{"formula": "RuCuAl2", "sg": "P4/mmm, No. 123", "case": "(110) facet, thickness t = 4.3 Å", "xc": "PBE", "remark": "doubtful: it includes the strain energy of another functional's geometry", "γ_surf [J/m²]": 1.61}
{"formula": "AuCuSb2", "sg": "P-3m1, No. 164", "case": "(10-10) facet, thickness t = 14.9 Å", "xc": "PBE", "remark": "doubtful: it includes the strain energy of another functional's geometry", "γ_surf [J/m²]": 0.33}
{"formula": "PtRu2GaAl2", "sg": "Cmmm, No. 65", "case": "(100) facet, thickness t = 8.5 Å", "xc": "LDA", "remark": "doubtful: it includes the strain energy of another functional's geometry", "γ_surf [J/m²]": 2.50}
{"formula": "hafnium zirconate (HfZrO4)", "sg": "Pmmn, No. 59", "case": "(100) facet, thickness t = 3.6 Å", "xc": "PBE", "γ_surf [J/m²]": 0.91}